DFT results

La11Y5O24 (C2), electrons; HSE06 + spin-orbit coupling; S (300 K, doping 1e+18 cm⁻³) -428 uV/K; S (300 K, doping 1e+19 cm⁻³) -236 uV/K; S (300 K, doping 1e+20 cm⁻³) -81 uV/K; S (300 K, doping 1e+21 cm⁻³) -17 uV/K
CuHg2InS4 (Pmn21), holes; HSE06 + spin-orbit coupling; S (300 K, doping 1e+18 cm⁻³) 560 uV/K; S (300 K, doping 1e+19 cm⁻³) 365 uV/K; S (300 K, doping 1e+20 cm⁻³) 186 uV/K; S (300 K, doping 1e+21 cm⁻³) 63 uV/K
Li2SeO4·H2O (P2_1, #4), hole carriers; HSE06 + spin-orbit coupling (remark: The holes are so heavy that they may hop rather than move in bands, which the calculation assumes); S (300 K, doping 1e+18 cm⁻³) 819 uV/K; S (300 K, doping 1e+19 cm⁻³) 621 uV/K; S (300 K, doping 1e+20 cm⁻³) 422 uV/K; S (300 K, doping 1e+21 cm⁻³) 223 uV/K
CuScSi (P-62m, #189), hole carriers; HSE06 + spin-orbit coupling; S (300 K, doping 1e+18 cm⁻³) -9 uV/K; S (300 K, doping 1e+19 cm⁻³) -9 uV/K; S (300 K, doping 1e+20 cm⁻³) -10 uV/K; S (300 K, doping 1e+21 cm⁻³) -10 uV/K